- CdNa2Br4 (space group Cmmm, no. 65): r²SCAN with spin–orbit coupling energy separation of the spin-split valence bands 0.00 meV, valence-band spin-splitting constant 0.00 eV Å, spin splitting of the conduction band 0.00 meV, SOC-induced spin-splitting parameter α (conduction band) 0.00 eV Å
- ScSrLiBr6 (space group P-31c, no. 163): r²SCAN with spin–orbit coupling energy separation of the spin-split valence bands 0.00 meV, valence-band spin-splitting constant 0.00 eV Å, spin splitting of the conduction band 0.00 meV, SOC-induced spin-splitting parameter α (conduction band) 0.00 eV Å
- C7H10AgN3O3 (space group P-1, no. 2): r²SCAN with spin–orbit coupling energy separation of the spin-split valence bands 0.00 meV, valence-band spin-splitting constant 0.00 eV Å, spin splitting of the conduction band 0.00 meV, SOC-induced spin-splitting parameter α (conduction band) 0.00 eV Å
- Au2P7 (space group C2/m): r²SCAN with spin–orbit coupling energy separation of the spin-split valence bands 0.00 meV, valence-band spin-splitting constant 0.00 eV Å, spin splitting of the conduction band 0.00 meV, SOC-induced spin-splitting parameter α (conduction band) 0.00 eV Å